Computed values

When monoclinic Ac(SeO4)Cl in No. 12 is calculated with r2SCAN shifted to the HSE06 gap, the E_onset (direct absorption, α = 1/μm) is 5.40 eV, the computed absorption threshold measured from the band-gap energy is 0.46 eV, the E_onset (direct absorption, α = 10/μm) is 6.28 eV, the direct contribution to the absorption coefficient at 589 nm is 0.00 per μm and the η_max of an ideal 0.5 μm thick solar cell (direct transitions only) is 0.0 %.

We ran r2SCAN on monoclinic SrCuScS3 in No. 11 and found that its Pugh ratio (K/G) is 1.68, its longitudinal sound velocity is 5.47 km s⁻¹, its speed of sound (transverse waves) is 3.15 km s⁻¹, its average speed of sound is 3.49 km s⁻¹, its T_Debye is 378 K and its κ_min is 0.86 W/m·K.